DFT-r2SCAN predicts that BaCaGaF7 (space group P2/c, No. 13) has an electronic permittivity of 2.28, an ionic permittivity of 6.66, a refractive index of 1.51, a birefringence of 0.016, a reflectance below the gap of 0.041 and an electronic polarisability of 9.90 Å³ per formula unit.
DFT-r2SCAN gives BaSrO2 (space group P4/mmm) (remark: has imaginary modes) an electronic permittivity of 3.71, a refractive index of 1.93, a birefringence of 0.001, a reflectance below the gap of 0.100, an electronic polarisability of 8.79 Å³ per formula unit and a highest polar longitudinal frequency of 450 cm-1.
DFT-HSE06 gives Ta2O5 (tantalum pentoxide) (space group C2/m, No. 12) an electronic permittivity of 4.39, a refractive index of 2.09, a birefringence of 0.273, a reflectance below the gap of 0.125 and an electronic polarisability of 12.2 Å³ per formula unit. Experiment gives Ta2O5 (phase not stated) an electronic permittivity of 4.8 and a refractive index of 2.24 (single crystal, at 514.5 nm).
DFT-HSE06 predicts that SbPS (space group P1, No. 1) has an electronic permittivity of 8.88, a refractive index of 2.98, a birefringence of 0.341, a reflectance below the gap of 0.248 and an electronic polarisability of 13.7 Å³ per formula unit.
DFT-HSE06 predicts that BaNiP2O7 (barium nickel pyrophosphate) (space group P-1, No. 2) has an electronic permittivity of 2.83, a refractive index of 1.68, a birefringence of 0.056, a reflectance below the gap of 0.065 and an electronic polarisability of 12.9 Å³ per formula unit.
DFT-HSE06 predicts that Mg2CrV3O8 (space group R-3, No. 148) has an electronic permittivity of 4.11, a refractive index of 2.03, a birefringence of 0.041, a reflectance below the gap of 0.115 and an electronic polarisability of 18.1 Å³ per formula unit.
DFT-HSE06 predicts that C6H4Cl2N2NiO (space group P2/c, No. 13) has an electronic permittivity of 3.22, a refractive index of 1.79, a birefringence of 0.238, a reflectance below the gap of 0.081 and an electronic polarisability of 18.5 Å³ per formula unit.
DFT-r2SCAN gives Zn2WMoN4 (space group P-6m2) an electronic permittivity of 12.7, an ionic permittivity of 17.3, a refractive index of 3.57, a birefringence of 0.813, a reflectance below the gap of 0.316 and an electronic polarisability of 14.9 Å³ per formula unit.
r2SCAN and r2SCAN+rVV10 gives NbCl4 (space group C2/m) an electronic permittivity of 4.30, an ionic permittivity of 2.89, a refractive index of 2.07, a birefringence of 0.526, a reflectance below the gap of 0.122 and an electronic polarisability of 15.2 Å³ per formula unit.
DFT-HSE06 predicts that ZnRuSbO6 (space group P4_2nm, No. 102) has an electronic permittivity of 6.11, a refractive index of 2.47, a birefringence of 0.202, a reflectance below the gap of 0.180 and an electronic polarisability of 14.9 Å³ per formula unit.
DFT-HSE06 gives Ba3Ir(CN)3 (space group P6_3/m, No. 176) an electronic permittivity of 5.40, a refractive index of 2.32, a birefringence of 0.161, a reflectance below the gap of 0.159 and an electronic polarisability of 30.6 Å³ per formula unit.
r2SCAN and r2SCAN+rVV10 predicts that Cs2SiSe4 (space group C2/m, No. 12) has an electronic permittivity of 4.07, an ionic permittivity of 2.40, a refractive index of 2.02, a birefringence of 0.236, a reflectance below the gap of 0.114 and an electronic polarisability of 29.5 Å³ per formula unit.